First-principles data

crystal & space group & system & method & remark & result \\
\hline
surface step Si2Cl6* → SiCl2SiCl3* + Cl* on the Ni termination of δ-Ni2Si(100) (cell axes b < a < c) covered beforehand with 1.9 CH2CHCH2 per nm² & - & 1.05 nm² surface supercell & harmonic transition-state theory on rev-vdW-DF2 & this method missed its lab check on clean surfaces' barriers; the saddle is mainly another motion than the bond's breaking; may be too fast, as any rise to the separated fragments isn't counted & log10 of the forward rate constant in s⁻¹ (200 °C) 9.6; log10 of the forward rate constant in s⁻¹ (300 °C) 10.1; log10 of the forward rate constant in s⁻¹ (400 °C) 10.4 \\
amorphous In-Ga-O with In:Ga = 3:1 & - & O atom (bonded to 4 In; 2.51 Å from the defect) at interstitial H (charge -1; as H on metal; nearest metals In at 1.8 Å, In at 1.9 Å, In at 3.0 Å, In at 3.1 Å and In at 3.1 Å) & r2SCAN & not checked against measurements; a learned potential made the glass; usually not the lowest form at this charge; without the cell's charged background, about 0.2 eV higher per unit of positive charge; with the core hole its sign may differ & initial-state O 1s binding-energy shift (relative to its element's mean in the defect-free film) -0.28 eV; initial-state O 1s binding-energy shift (relative to the same atom without the defect) -0.29 eV \\
fluorinated m-ZrO2(-111) with 18.0 F/nm² & - & reaction Zr* + TMEDA(g) → Zr(TMEDA)* (TMEDA = tetramethylethylenediamine) at a top Zr atom (originally bonded to 6 F; already out on the surface, 6.4 Å from its lattice site), reconstructed surface, 1.33 nm² cell & ωB97M-V//r2SCAN+rVV10 & not checked against measurements; the surface has many rebuilt forms, and lower ones may exist; the surface is metastable, as it has a lower form & reaction energy of the ligand's uptake -2.86 eV \\
SiO2 & P3121 & cleavage on the (01-12) plane, α-quartz structure, cleaved between atomic planes 0.23 Å apart, O-terminated on one side and Si-terminated on the other & r2SCAN & the indices depend on the axes' setting, which may be turned 180° about c from the usual one; on a k-mesh that may miss the band edges & calculated band gap (at a rigid opening of 1.4 Å) 0.18 eV; calculated band gap (at a rigid opening of 1.9 Å) 0.00 eV; calculated band gap (at a rigid opening of 2.6 Å) 0.06 eV; calculated band gap (at a rigid opening of 3.6 Å) 0.10 eV \\
ZrN & Fm-3m & in uniaxial strain normal to (100), lateral lattice held & r2SCAN & - & true tensile stress (at 1.2% tensile strain) 6.05 GPa; true tensile stress (at 3% tensile strain) 13.7 GPa; true tensile stress (at 6% tensile strain) 23.2 GPa; true tensile stress (at 9% tensile strain) 29.3 GPa \\
second intermediate species in Si–N bond rupture through attack of HF2⁻ on SiF3-N(SiH3)2 (a molecular model of silicon nitride) in aqueous medium & - & 4 further explicit waters, etchant at 1 mol/L, associative path; at this point: adduct & B3LYP-D4/C-PCM & - & Si-N distance (bond to the leaving group) 1.831 Å \\
m-ZrO2 & - & Fe_Zr, total magnetic moment 5 μB for q = +1 and 4 μB for q = 0 & HISS + one-dimensional multiphonon theory with HSE06 coupling & the spin is unsure; a lower electronic state was found; the host also self-traps holes; near or past the s-wave limit, so it only shows fast capture; such values missed their lab check badly, and real capture can be far faster & direct multiphonon capture cross-section at 300 K (hole capture at charge 0) 4.6e-14 cm² \\
sinoite (Si2N2O) & - & N_O, charge 0, Cs symmetry, atom: the defect's N, with 2 Si as neighbours & r2SCAN & - & bond angle Si-N-Si 146 degrees \\
dissociation of adsorbed Si3H8 into adsorbed SiH3SiHSiH3 and H on PF3-precovered Ni/Si-terminated NiSi(111) (2.6 PF3/nm²) & - & 1.16 nm² surface supercell & harmonic transition-state theory on RPBE//rev-vdW-DF2 & - & log10 of the backward rate constant in s⁻¹ (300 °C, per site at unit coverages) -0.2 \\
In2O3 in the amorphous phase & - & O atom (neighbours In at 2.03 Å (which has 5 O), In at 2.06 Å (6 O), In at 2.12 Å (6 O)), defect-free, melt-quenched sample 6, broadened by 1 eV, energy scale aligned to the experimental peak of ZnO & r2SCAN with half a core hole & such values missed their lab check; a learned potential made the glass & onset of the O K-edge absorption (where the cross-section reaches 0.25 Mb) 530.90 eV; centroid of the O K-edge absorption (over 528 to 548 eV) 538.53 eV; peak energy of the O K-edge absorption (1st of 4 peaks) 535.1 eV; peak energy of the O K-edge absorption (2nd of 4 peaks) 536.9 eV; peak energy of the O K-edge absorption (3rd of 4 peaks) 539.1 eV; peak energy of the O K-edge absorption (4th of 4 peaks) 540.8 eV \\
amorphous Ga-Zn-O with Ga:Zn = 1:1 & - & O atom (bonded to 1 Ga and 3 Zn at 1.94 to 2.05 Å), sample 6, generated by quenching, no defect introduced & r2SCAN & such values missed their lab check; a learned potential made the glass & quadrupole coupling C_Q of ¹⁷O 1.56 MHz; field-gradient asymmetry η 0.64 \\
cyclo[C(CH3)(SiI2)CHCHCHCH]* → cyclo[C(CH3)(SiI)CHCHCHCH]* + I* on the Sc/Si-terminated ScSi(010) surface (axes c < a < b) & - & - & optB88-vdW//rev-vdW-DF2 & not checked against measurements; a pose with a barely broken bond is lower & reaction energy (each species adsorbed separately) -0.59 eV \\